LDA predicts that F6NaRb2Rh (110) (Fm-3m) (film thickness 9.0 Å) has an electron affinity χ of 3.65 eV.

r²SCAN predicts that TiZn5Zr4 (101) (P4/mmm) (film thickness 12.7 Å) has a mean nearest-neighbour (NN) spacing of 2.795 Å, a distance between the top and bottom atomic planes of the slab of 12.02 Å and a shortest nearest-neighbor distance of 2.681 Å.

HSE12 predicts that BiFrPb (100) (Imm2) (film thickness 10.3 Å) has an ionization potential of 3.54 eV.

HSE06 predicts that zinc on the iron site in Fe2NiPt (I4/mmm) (1-in-16 replacement) (remark: doubtful: it includes the strain energy of another functional's geometry) has a substitution energy E_sub of -0.53 eV.

r²SCAN predicts that the neutral oxygen vacancy (site 5 of 8) in HfNbO8Ti2 (Pmm2) (24-atom simulation cell) has an average nearest-neighbor outward relaxation at the defect site of 0.010 Å and a maximum displacement of a host atom from its unrelaxed position of 0.094 Å.

HSE06 gives the (100) surface of HfCuGe2 (P4/nmm) (7.5 Å film) (remark: doubtful: it includes the strain energy of another functional's geometry) a surface energy per unit area of 1.85 J/m².

r²SCAN predicts that Mg substituting for Nb (12-fold site) in Nb3B2 (P4/mbm) (1 in 18) has a DOS near E_F (about ±0.4 eV) of 0.328 states/eV per atom.

PBEsol gives a (100)-oriented film of Br2HTl (thickness ≈ 7 Å, indices referred to the ordered cell, Cl substituted for the outermost Br) an ionization potential of 6.18 eV.

PBEsol predicts that BiLiSr (100) (Pnma) (film thickness 12.1 Å) has an ionization potential of 3.60 eV.

AM05 predicts that AgInMg2S4 (Cm) (remark: doubtful: it includes the strain energy of another functional's geometry) has a formation enthalpy of -0.85 eV/atom.

LDA gives AlHf2Ni4Zn (11-20) (P-3m1) (film thickness 10.1 Å) (remark: doubtful: it includes the strain energy of another functional's geometry) a surface energy per unit area of 2.55 J/m².

PBEsol gives N3Y4 (100) (I4/mmm) (film thickness 12.2 Å) a surface energy per unit area of 1.05 J/m².

PBEsol gives selenium on the iodine site (site 2 of 2) in I3InSn (Cmcm) (1-in-18 replacement) an a-axis lattice constant of 4.472 Å, a unit cell dimension b of 14.77 Å, a c of 11.53 Å, an average of the 4 shortest interatomic distances from the doping site of 2.934 Å and a relative change in volume per atom of -0.403 %.

HSE06 gives Cu3FeSb4Te4 (Pm) (remark: not the ground state) a V/N of 29.1 Å³/atom.

PBEsol gives the (111) surface of VRu3 (Pm-3m) (6.5 Å film) a DOS near E_F (about ±0.2 eV) of 1.440 states/eV per atom.

HISS gives IrNdSi3 (I4mm) a DOS near E_F (about ±0.2 eV) of 0.216 states/eV per atom, a spin polarization ratio near the Fermi energy of -2.39 % and a maximum site-projected spin moment of 3.016 Bohr magnetons.